Formula & Case & Theory & Remark & Result \\
\hline
α-cristobalite SiO$_{2}$(101) with a single-silanol surface concentration of 4.9 × 10¹⁴ cm⁻² & reaction O-B(OEt)2* + H2O → O-B(OH)(OEt)* + EtOH (co-reactant's ligand exchange; following O-H* + B(OEt)3 → O-B(OEt)2* + EtOH; the grafted B is bonded to one O of the surface), simulation box cross-sectional area: 1.63 nm2 & r2SCAN+rVV10 & this method missed its lab check on barriers & activation energy from the adsorbed state 0.72 eV; TS energy relative to isolated reactants -0.02 eV; back-reaction barrier from the surface-bound products 0.58 eV; overall energy barrier including desorption (largest rise from any state to a subsequent one) 1.05 eV \\
otherwise H-covered Ge(001)-2×1 & reaction GeCl4(g) → GeCl3* + Cl* (dissociative adsorption) at the two atoms of one dimer (bare Ge and bare Ge), 2.56 nm² cell & r2SCAN+rVV10 & this method missed its lab check on barriers & activation energy from the adsorbed state 0.21 eV; E$_{TS}$ relative to separated reactants -0.25 eV; reverse barrier 2.28 eV; energetic span of the reaction path (largest rise from any state to a later one) 0.21 eV \\